* AlBAsSb (No. 25), uniaxial strain ε = +4.5% along [001]: r²SCAN a-axis lattice constant 3.763 Å, unit-cell parameter b 3.812 Å, c 5.920 Å, mass per unit volume 4.585 g/cm³, average distance from each atom to its closest neighbor 2.311 Å, minimum distance from B to its nearest neighbors 2.228 Å
* CdI2-type SiS$_{2}$, sheared by +2.4% between the [11$\bar{2}$0] and [0001] axes: r2SCAN+rVV10 strain energy 0.321 meV per atom, shear stress τ 0.232 GPa
* LiYSSe (R3m): r²SCAN calculated bandgap 2.20 eV
* D03 WTa$_{3}$: LDA lowest optical-branch frequency at the BZ center (negative for an imaginary mode) 152.3 1/cm
* CoZnTi$_{4}$N$_{2}$ (No. 38): PBEsol density of states within about 0.2 eV of the Fermi energy 0.600 states/eV per atom
* Cd$_{6}$MgSe$_{6}$Te (No. 160): PBEsol Debye temperature from elastic constants 182.2 K
* Cd2Hg2SSe3 (Pm): WC (remark: doubtful: it includes the strain energy of another functional's geometry) formation energy referenced to the Pm phases of Cd$_{4}$SSe$_{3}$ and Hg$_{4}$SSe$_{3}$ 3.363 meV per atom
* AlGa$_{3}$SbP$_{3}$ (No. 6): MACE-MPA-0 (machine-learned potential) VRH shear modulus G 35.64 GPa, Hill Young's modulus E$_{H}$ 91.98 GPa, ν (Hill average) 0.290, H$_{V}$ (empirical estimate) 5.381 GPa, polycrystalline longitudinal elastic wave velocity v$_{l}$ 5.450 km s⁻¹, isotropic aggregate V$_{S}$ 2.962 km s⁻¹
* Au$_{2}$Pd$_{3}$Mg (No. 164): HSE06 calculated bandgap 0.00 eV
* FeSr$_{2}$O$_{3}$ (No. 71): LDA net magnetic moment μ 0.43 μ_B/atom
* Cu$_{2}$ScMg (No. 194): r²SCAN mass per unit volume 4.929 g/cm³, average distance from each atom to its closest neighbor 2.584 Å, a-axis lattice constant 4.406 Å, c 7.870 Å, mean Sc-site bond distance (CN = 14) 2.977 Å
* AlAgCo$_{2}$ (No. 156), uniaxial [1$\bar{1}$00] strain of +2%, laterally clamped: SevenNet-l3i5 (machine-learned potential) strain energy 3.449 meV per atom, uniaxial tensile stress (negative in compression) 3.896 GPa